Compound  Symmetry  experimental value  Method  Remark  Calculated energy gap [eV]
Li2MgSiSe4  I-4  -  DFT-HSE06  -  3.90
monoclinic Ag2TeSe2S  Cc, #9  -  HSEsol  -  1.78
CsAgSc2S4  R-3m  -  r2SCAN+rVV10  -  1.68
rocksalt NdSe  -  band gap = 0 eV (NaCl type, metallic, no gap)  DFT-PBE  4f levels left out  0.00
monoclinic CoZr4S8  Pm, #6  -  DFT-r2SCAN  -  0.21
orthorhombic Tc2CoB2  Immm, #71  -  DFT-r2SCAN  -  0.00
zinc-blende MgSe  F-43m  band gap = 4.05 eV (zinc blende, 300 K)  DFT-HSE06  -  3.68
orthorhombic Ca2BiVO6  Cmc2_1, #36  -  DFT-PBE  -  3.04
Lu3TaO4N2  P1  -  DFT-HSE06  -  4.32
rhombohedral Cs4CdSb2Cl12  R-3m, #166  -  DFT-HSE06  -  3.25
zircon-type YCrO4  -  -  DFT-PBE  -  0.00
monoclinic HgCdO2  C2/m, #12  -  DFT-HSE06  -  1.93